DFT results

[r²SCAN+rVV10] polar o-phase ZrO2 (Pca2_1) doped with Sc on 6.25% of cation sites, with 1.56% of the O sites vacant for charge compensation and a further 1.56% vacant uncompensated, fully relaxed Zr30Sc2O62 supercell, one special quasi-random structure (remark: not checked against measurements): a lattice parameter = 5.256 Å, b-axis lattice parameter = 5.057 Å, lattice constant c = 5.087 Å